Computed values

Crystal & System & Theory & Remark & Segregation energy from the same sort of site in bulk MoSi2 (negative if bound) (most stable site) [eV] \\
\hline
C11b MoSi$_2$ (112)[1$\bar{1}$0] symmetric tilt GB with B on Si sites & boundary loaded with 1.22 solute atoms per nm² & PBEsol & not checked against measurements & -1.31 \\